r²SCAN ΔSCF on r²SCAN+rVV10 geometries run on SiO2(101) (α-cristobalite, single SiOH: 4.9 nm⁻²), C atom (in C8H24N4O3Ta; bonded to 2 H, N and O) of the adsorbed product of the step O-Ta(NMe2)4* + O3 → O-Ta(NMe2)3(NMeCH2-OOOH)* (earlier: Ta(NMe2)5 binds at O-H and loses NMe2 as HNMe2), coverage 0.61 per nm² (remark: its lab check passed, but had no case like this; the product may have lower forms) finished: binding energy Eb of the carbon 1s level with respect to the vacuum level of the surface without adsorbates (calibrated to one measured line) = 292.25 eV
r²SCAN ΔSCF on r²SCAN+rVV10 geometries run on amorphous HfO2 with 6.7 OH per nm², C atom (bonded to 3 H and N) of intact adsorbed HNEtMe, coverage 0.84 per nm² (remark: its lab check passed, but had no case like this; one small patch, and a learned potential made the glass) finished: binding energy Eb of the carbon 1s level with respect to the vacuum level of the surface without adsorbates (calibrated to one measured line) = 290.45 eV